When Ca2Ga6Al (space group P-3m1) is calculated with r2SCAN, the Im ε_inter at ħω = 0.5 eV is 102, the Im ε_inter at ħω = 0.75 eV is 85, the Im ε_inter at ħω = 1 eV is 54, the Im ε_inter at ħω = 1.25 eV is 36, the Im ε_inter at ħω = 1.5 eV is 33 and the Im ε_inter at ħω = 2 eV is 30.